{"formula": "SbSeH", "sg": "P-1", "xc": "LDA", "calculated electronic band gap [eV]": 0.00}
{"formula": "FeTi3", "sg": "Immm", "xc": "HSEsol", "atomic volume [A^3/atom]": 14.4}
{"formula": "CaTeO4", "sg": "P2/c", "case": "in the unit cell of CaWO4", "xc": "PBEsol", "frequency of the lowest Γ-point optical mode (negative values denote imaginary frequencies) [1/cm]": 82.28, "average high-frequency dielectric constant": 3.907, "isotropically averaged refractive index n(λ → ∞)": 1.976}
{"formula": "GaZn2Au", "sg": "P4/mmm", "xc": "HISS", "remark": "doubtful", "⟨v_F⟩ [10⁵ m/s]": 12.52}
{"formula": "VNbW2C2", "sg": "Pm", "xc": "PBEsol", "atomic volume [A^3/atom]": 12.3}
{"formula": "GaAlIn2SbAs3", "sg": "Cm", "xc": "LDA", "Voigt–Reuss–Hill shear modulus [GPa]": 32.29, "VRH Young's modulus [GPa]": 82.44, "Poisson's ratio (Hill)": 0.276, "H_V (empirical estimate) [GPa]": 4.876, "speed of sound (longitudinal, polycrystalline) [km s⁻¹]": 4.429, "v_t (polycrystal) [km s⁻¹]": 2.462}
{"formula": "VMo2N3", "sg": "R32", "xc": "r²SCAN", "formation enthalpy [eV atom⁻¹]": -0.75}
{"formula": "CaSrNBr", "sg": "R-3m", "case": "in the unit cell of SrCaNI", "xc": "PET-OMAD-S+D3(BJ) (machine-learned potential)", "remark": "without LO-TO splitting", "top zone-centre optical mode [1/cm]": 464}
{"formula": "Ti4GaSn", "sg": "P-6m2", "case": "-3% biaxial strain in the (11-20) plane", "xc": "PBEsol", "remark": "without LO-TO splitting", "top zone-centre optical mode [1/cm]": 351}
{"formula": "CuAu-ordered AlCuSe2", "case": "under uniaxial strain of +1.6% in the [110] direction", "xc": "PET-MAD-S 1.6+D3(BJ) (machine-learned potential)", "strain energy per atom [meV per atom]": 0.630, "axial stress under uniaxial loading (tensile positive) [GPa]": 0.620}
{"formula": "InSb2", "sg": "P-3m1", "xc": "PBEsol", "formation enthalpy [eV atom⁻¹]": 0.03}
{"formula": "Zn2VO4", "sg": "Fd-3m", "xc": "HSE06", "net magnetization [Bohr magnetons per atom]": 0.14}
{"formula": "HgZn4STe4", "sg": "R3m", "case": "+1% uniaxial strain along [1-100]", "xc": "PBEsol", "remark": "without LO-TO splitting", "top zone-centre optical mode [1/cm]": 301}
{"formula": "In2La3", "sg": "Immm", "xc": "r²SCAN", "a-axis lattice constant [Å]": 5.327, "lattice constant b [Å]": 7.407, "c lattice constant [Å]": 8.193, "density [g cm⁻³]": 6.639, "mean distance to the closest neighbouring atom [Å]": 3.134, "average distance from In to its 9 nearest neighbors [Å]": 3.371}
{"formula": "ZnPdPt", "sg": "I4mm", "xc": "PBEsol", "formation enthalpy [eV atom⁻¹]": -0.42}
{"formula": "Pb3GeTe8", "sg": "P422", "xc": "optB86b-vdW", "remark": "doubtful: it includes the strain energy of another functional's geometry", "formation enthalpy [eV atom⁻¹]": -0.14}